Simulation summary

LDA gives V₃GaO₆ [R3] a total magnetic moment per atom of 0.60 μ_B/atom.

HSE03 predicts that HfWCu₄ [F4̄3m] (in the HfWZn₄ lattice) has a total magnetic moment per atom of 0.60 μ_B/atom.

r2SCAN+SOC predicts that CrNb [Pm3̄m] (in the TiNb lattice) has a total magnetic moment per atom of 0.45 μ_B/atom.

r2SCAN predicts that CoAl₂Cu [P4/mmm] has a total magnetic moment per atom of 0.17 μ_B/atom.

r2SCAN+rVV10 predicts that MoCo₂ [Immm] has a total magnetic moment per atom of 0.80 μ_B/atom.

r2SCAN gives D03 Fe₃Ga [Fm3̄m] a total magnetic moment per atom of 0.53 μ_B/atom.

vdW-DF-C09 gives YFeO3 [R-3c] a total magnetic moment per atom of 0.67 μ_B/atom.

SOGGA predicts that NbVRh₂Pt₂Zn₂ [C222] has a total magnetic moment per atom of 0.06 μ_B/atom.

r2SCAN+D3(BJ) gives Cu₂MoBr₆ [R3̄] ((0001) biaxial strain, ε = -2.4%) a total magnetic moment per atom of 0.22 μ_B/atom.

r2SCAN gives Mg₂CdNd [Fm3̄m] a total magnetic moment per atom of 0.94 μ_B/atom.

PBE0 gives VInF₃ [Pm3̄m] ((111) biaxial strain, ε = -1%) a total magnetic moment per atom of 0.00 μ_B/atom.

rVV10 predicts that VSn3Se8 [P2/m] has a total magnetic moment per atom of 0.07 μ_B/atom.